compound, symmetry, method, result
Zn2CrF6, P21/c, r2SCAN+U, magnetic moment on the chromium atom 3.12 Bohr magnetons
BaNi2Ir, "R3m, rhombohedral", r2SCAN meta-GGA, magnetic moment on the iridium atom 0.26 Bohr magnetons
Li2TlPuCl8, "Cmmm, orthorhombic", r2SCAN+rVV10, magnetic moment on the plutonium atom 4.66 Bohr magnetons
MnFe6Ge6, "P6/mmm, hexagonal", r2SCAN meta-GGA, magnetic moment on the manganese atom 3.96 Bohr magnetons; magnetic moment on the iron atom 2.38 Bohr magnetons
NaSrNpCl6, "P-31c, trigonal", r2SCAN+U, magnetic moment on the neptunium atom 3.70 Bohr magnetons
Cs2NpF7, "C2/c, monoclinic", r2SCAN+U, magnetic moment on the neptunium atom 1.78 Bohr magnetons
CrTaMoO6, "C2/c, monoclinic", r2SCAN+U, magnetic moment on the chromium atom 2.43 Bohr magnetons; magnetic moment on the tantalum atom 0.03 Bohr magnetons; magnetic moment on the molybdenum atom 1.20 Bohr magnetons
FeIrO5, "P-1, triclinic", r2SCAN+U, magnetic moment on the iron atom 3.78 Bohr magnetons
LiPbNpCl6, "P-31c, trigonal", r2SCAN+U, magnetic moment on the neptunium atom 3.70 Bohr magnetons
V6AlGe, "Pm-3, cubic", r2SCAN meta-GGA, magnetic moment on the vanadium atom 0.29 Bohr magnetons
CeNiNpO6, "P-31c, trigonal", r2SCAN+U, magnetic moment on the cerium atom 0.06 Bohr magnetons; magnetic moment on the nickel atom 1.67 Bohr magnetons; magnetic moment on the neptunium atom -1.03 Bohr magnetons; magnetic moment on the oxygen atom 0.08 Bohr magnetons
La2PdO5, I4/m, r2SCAN meta-GGA, magnetic moment on the palladium atom 0.66 Bohr magnetons